Calculated properties

PBEsol predicts that Hf10MoGe5 (Pm) (middle pair) has a mean density of states in a window of roughly ±0.4 eV centred on E$_{F}$ of 0.661 states/eV per atom.

r²SCAN+SOC predicts that Vac$_{Sb}$ (q = 0) (5-fold site) in Mg1 Pd4 Sb3 Sr2 (P-4m2, No. 115) (30-atom supercell) has a mean density of states in a window of roughly ±0.4 eV centred on E$_{F}$ of 0.399 states/eV per atom.

HISS predicts that Ni$_{Pt}$ (q = 0) (next to 4 Fe and 8 Pt) in Fe4 Ni4 Pt5 (P-1, No. 2) (26-atom supercell) (remark: doubtful: the cells may be in different spin or electronic states, so their differences needn't come from the stated change) has a mean density of states in a window of roughly ±0.4 eV centred on E$_{F}$ of 0.253 states/eV per atom, a spin polarisation near the Fermi level of -11.22 %, a net spin magnetic moment per cell of 38.85 μ_B and a maximum local spin moment of 3.672 μ_B.

r2SCAN predicts that Bi2 Sb1 Sr4 (I-42d, No. 122) has a mean density of states in a window of roughly ±0.4 eV centred on E$_{F}$ of 0.721 states/eV per atom.

PBEsol gives YRh4Ga6 (P-6m2) a mean density of states in a window of roughly ±0.4 eV centred on E$_{F}$ of 0.398 states/eV per atom.

HSE06 gives Ag1 Au2 Cd3 Y3 (P-62m, No. 189) a mean density of states in a window of roughly ±0.4 eV centred on E$_{F}$ of 0.566 states/eV per atom.

PBEsol gives Bi$_{Te}$ (site 1 of 4) in Pd3 S1 Se1 Te4 (Cm, No. 8) (site fraction 1/12) a mean density of states in a window of roughly ±0.4 eV centred on E$_{F}$ of 0.457 states/eV per atom.

PBEsol predicts that Vac$_{Zr}$ (q = 0) (site 1 of 2) in C4 Nb1 Zr3 (Cmmm, No. 65) (32-atom supercell) has a mean density of states in a window of roughly ±0.4 eV centred on E$_{F}$ of 0.260 states/eV per atom.

HISS gives Ga4 Pd8 Y1 (C2/m, No. 12) a mean density of states in a window of roughly ±0.4 eV centred on E$_{F}$ of 0.309 states/eV per atom.

OFR2 gives Ag$_{Ni}$ (next to 6 Al and 7 Ni) in Al3 Ni5 (Cmmm, No. 65) (site fraction 1/20) a mean density of states in a window of roughly ±0.4 eV centred on E$_{F}$ of 0.474 states/eV per atom.

r²SCAN+SOC gives Sr2CuO2Cl2 (I4/mmm) a mean density of states in a window of roughly ±0.4 eV centred on E$_{F}$ of 0.126 states/eV per atom.

r2SCAN gives a neutral Pt vacancy in Zr2PtGa2 (P4/mbm) (30-atom cell) a mean density of states in a window of roughly ±0.4 eV centred on E$_{F}$ of 0.464 states/eV per atom.

PBEsol gives P$_{Se}$ in Bi2 Ni3 Se2 (I2$_{1}$3, No. 199) (site fraction 1/8) a mean density of states in a window of roughly ±0.4 eV centred on E$_{F}$ of 0.424 states/eV per atom.

PBEsol predicts that Al2 La1 Pd2 (P4/nmm, No. 129) has a mean density of states in a window of roughly ±0.4 eV centred on E$_{F}$ of 0.733 states/eV per atom.

SOGGA predicts that a neutral O interstitial in TiW2MoAl12 (Pmm2) (32-atom cell) has a mean density of states in a window of roughly ±0.4 eV centred on E$_{F}$ of 0.352 states/eV per atom.

PBEsol gives C$_{i}$ (q = 0) in Au8 In1 (C2/m, No. 12) (27-atom supercell) a mean density of states in a window of roughly ±0.4 eV centred on E$_{F}$ of 0.299 states/eV per atom.

PBEsol gives Cd$_{Al}$ (12-fold site) in Al8 Fe4 U1 (C2/m, No. 12) (site fraction 1/16) a mean density of states in a window of roughly ±0.4 eV centred on E$_{F}$ of 0.993 states/eV per atom, a spin polarisation near the Fermi level of 21.48 %, a net spin magnetic moment per cell of 13.25 μ_B and a maximum local spin moment of 1.419 μ_B.

HSEsol predicts that Al$_{Si}$ (next to 6 Pt and 3 Zr) in Pt4 Si4 Zr3 (C2/m, No. 12) (site fraction 1/12) has a mean density of states in a window of roughly ±0.4 eV centred on E$_{F}$ of 0.243 states/eV per atom.

r2SCAN gives Fe substituting for Al in Rh2NiAl (P4/mmm) (1 in 8) a mean density of states in a window of roughly ±0.4 eV centred on E$_{F}$ of 0.726 states/eV per atom, a spin polarisation near the Fermi level of -23.05 %, a net spin magnetic moment per cell of 18.15 μ_B and a maximum local spin moment of 3.386 μ_B.

HSE06 predicts that La$_{In}$ (q = 0) in B2 LaIn (32-atom supercell) has a mean density of states in a window of roughly ±0.4 eV centred on E$_{F}$ of 0.562 states/eV per atom.

PBEsol predicts that Ga1 In1 S2 (I4/mcm, No. 140) has a mean density of states in a window of roughly ±0.4 eV centred on E$_{F}$ of 0.099 states/eV per atom.

HSE06 gives Mg5 Sr1 (P6/mmm, No. 191) a mean density of states in a window of roughly ±0.4 eV centred on E$_{F}$ of 0.469 states/eV per atom.

PBEsol gives N substituting for H in LiNiH3 (Pm-3m) (1 in 24) a mean density of states in a window of roughly ±0.4 eV centred on E$_{F}$ of 0.180 states/eV per atom, a spin polarisation near the Fermi level of -1.28 %, a net spin magnetic moment per cell of 1.673 μ_B and a maximum local spin moment of 0.583 μ_B.

r2SCAN predicts that ScAl3Ir2CoNi (Cm) has a mean density of states in a window of roughly ±0.4 eV centred on E$_{F}$ of 0.390 states/eV per atom and an energy of mixing ΔE$_{mix}$ (reference states: Sc$_{4}$Ir$_{2}$CoNi and Al$_{4}$Ir$_{2}$CoNi, both in space group R-3m) of 7.062 meV atom⁻¹.

optPBE-vdW predicts that In3N2P (P3m1) has a mean density of states in a window of roughly ±0.4 eV centred on E$_{F}$ of 0.079 states/eV per atom.

HSE06 predicts that O$_{i}$ (q = 0) in Pt2 Sc1 Sn1 (P6$_{3}$/mmc, No. 194) (32-atom supercell) has a mean density of states in a window of roughly ±0.4 eV centred on E$_{F}$ of 0.300 states/eV per atom.

r2SCAN gives Vac$_{O}$ (q = 0) (site 4 of 4) in Fe3 O12 Ru1 Sr4 (P4/mmm, No. 123) (40-atom supercell) a mean density of states in a window of roughly ±0.4 eV centred on E$_{F}$ of 0.229 states/eV per atom, a spin polarisation near the Fermi level of -34.74 % and a maximum local spin moment of 3.680 μ_B.

r2SCAN gives Vac$_{Fe}$ (q = 0) in Fe1 Ni3 S4 (P-43m, No. 215) (32-atom supercell) (remark: doubtful) a mean density of states in a window of roughly ±0.4 eV centred on E$_{F}$ of 0.610 states/eV per atom, a spin polarisation near the Fermi level of 43.46 %, a net spin magnetic moment per cell of 4.011 μ_B and a maximum local spin moment of 2.334 μ_B.

SOGGA gives Mn$_{Ir}$ in Al6 Co1 Cu2 Ir1 (P3m1, No. 156) (site fraction 1/4) a mean density of states in a window of roughly ±0.4 eV centred on E$_{F}$ of 0.380 states/eV per atom.

PBEsol gives C$_{N}$ (site 3 of 3) in Hf3 N3 Zr1 (R3m, No. 160) (site fraction 1/12) a mean density of states in a window of roughly ±0.4 eV centred on E$_{F}$ of 0.438 states/eV per atom.

TPSS predicts that MgHfNi4 (F-43m) has a mean density of states in a window of roughly ±0.4 eV centred on E$_{F}$ of 0.749 states/eV per atom.

PBEsol predicts that Au9 Mg2 Zn1 (P4/mmm, No. 123) (remark: doubtful) has a mean density of states in a window of roughly ±0.4 eV centred on E$_{F}$ of 0.296 states/eV per atom.